{"compound": "ferroelectric NbLiO₃", "space_group": "R3c", "system": "[11̄00], [0001] shear strain component = +4.5%", "method": "HSE06@PBE", "calculated minimum vertical band gap [eV]": 5.354, "observed": "unstrained NbLiO3 (R3c): smallest direct gap 4.0 eV (single crystal, 298 K, direct transition)"}